First-principles data

Ni2V4O9 (P-3c1)
functional: r2SCAN meta-GGA
formation energy: -2.26 eV/atom

Ba<sub>15</sub>MoP<sub>48</sub> (P1)
functional: r2SCANh
formation energy: -0.76 eV/atom

YRhGe<sub>2</sub> (Immm)
functional: r2SCAN meta-GGA
formation energy: -0.90 eV/atom

melilite-type distrontium zinc disilicate
functional: r2SCAN meta-GGA
formation energy: -3.02 eV/atom

PaScRu<sub>2</sub> (Fm-3m)
functional: r2SCAN+rVV10
formation energy: -0.52 eV/atom

SrSmAlO<sub>4</sub> (I4mm)
functional: r2SCAN+rVV10
formation energy: -3.52 eV/atom

Ir3Ag7 (Cmmm)
functional: r2SCAN meta-GGA
formation energy: 0.40 eV/atom

DyMgAg (P-62m)
functional: r2SCAN meta-GGA
formation energy: -0.28 eV/atom

Pb<sub>11</sub>InSn<sub>4</sub>Te<sub>16</sub> (Cm)
functional: HSEsol
formation energy: -0.38 eV/atom

Nb<sub>8</sub>Mo<sub>7</sub>SbO<sub>32</sub> (Fmmm)
functional: r2SCAN+U
formation energy: -2.52 eV/atom

RhPb<sub>2</sub> (I4/mcm)
functional: r2SCAN meta-GGA
formation energy: -0.11 eV/atom

B32 sodium thallide
functional: r2SCAN meta-GGA
formation energy: -0.17 eV/atom
measured: formation enthalpy -37.6 kJ/mol, or -0.195 eV/atom (B32)